Simulation summary

Within HSE06 hybrid DFT, the Ag1 Au2 Cu2 Pd2(001) surface (C2/m) (11.8 Å film) (remark: doubtful: it includes the strain energy of another functional's geometry) is found to have an E_surf of 1.24 J/m2.

Within DFT (PBEsol), the Ru1 Y1 Zn2(100) surface (I4/mmm) (6.0 Å film) is found to have an E_surf of 1.67 J/m2.

The (100) surface of Ir5Pt (Cmmm) (7.7 Å film) was studied in HSEsol (remark: doubtful: it includes the strain energy of another functional's geometry), where its E_surf equals 3.48 J/m2.

Within r2SCAN meta-GGA, the (110) surface of Fe2Ni3Cu (P4/mmm) (10.5 Å film) is found to have an E_surf of 2.38 J/m2.

Within r2SCAN meta-GGA, the (001) surface of Ti4W (P21/m) (20.7 Å film) is found to have an E_surf of 2.07 J/m2.

Within PET-OMat-S (machine-learned potential), the Mo1 V1(100) surface (Pmmn) (9.2 Å film) is found to have an E_surf of 2.97 J/m2.

Within DFT (PBEsol), the Cu2 O3(110) surface (Fdd2) (7.5 Å film) is found to have an E_surf of 0.89 J/m2.

the Al1 As2 Ga5 P4(010) surface (Cm) (5.8 Å film) was studied in PET-OMat-S (machine-learned potential), where its E_surf equals 0.68 J/m2.